compound & case & functional & remark & core-level In 3d binding-energy shift (relative to its element's mean in the defect-free film) [eV] \\
\hline
amorphous In-Ga-Zn oxide (In:Ga:Zn = 5:1:3) & In atom (with a share of the trapped electrons; neighbours O at 2.09, 2.11 and 2.19 Å; nearest metal In at 2.81 Å; 3.85 Å from the defect) at interstitial H (charge -1; as a hydroxyl; nearest metals Zn at 2.4 Å, Ga at 2.5 Å, In at 2.6 Å, In at 2.7 Å and In at 2.8 Å) & HSE06 ΔSCF on r²SCAN geometries & not checked against measurements; a learned potential made the glass; metals trap two of the electrons, and in HSE06 such forms are almost never as stable as charge +1; without the cell's charged background, about 0.2 eV higher per unit of positive charge & -0.42 \\
amorphous In-Zn-O with In:Zn = 1:3 & In atom (neighbours O at 2.06, 2.14, 2.22 and 2.28 Å; H at 1.77 Å; nearest metal Zn at 3.04 Å; 1.77 Å from the defect) at an O vacancy holding two H (charge 0; as two H on metals; the missing O was bonded to 3 In and 1 Zn; nearest metals In at 2.1 Å, Zn at 2.1 Å, In at 2.2 Å, In at 2.6 Å and Zn at 2.9 Å) & r²SCAN ΔSCF & not checked against measurements; a learned potential made the glass & 0.13 \\